Simulation summary

Al1 N8 Sc1 Y6 [P2/m] was studied in r²SCAN, where its threshold energy for strong absorption (10 per micrometer) equals 1.637 eV, its reflectance at 589 nm equals 27.80 %, its RI at 589 nm equals 3.000, its 589 nm extinction coefficient equals 0.788, its RI at 193 nm equals 2.546 and its 193 nm extinction coefficient equals 1.230.

Within HSE, Cl6 K1 Li1 Pb2 [R3] is found to have a threshold energy for strong absorption (10 per micrometer) of 4.617 eV, a reflectance at 589 nm of 11.14 %, a RI at 589 nm of 2.002, a 589 nm extinction coefficient of 0.000, a RI at 193 nm of 2.066 and a 193 nm extinction coefficient of 1.463.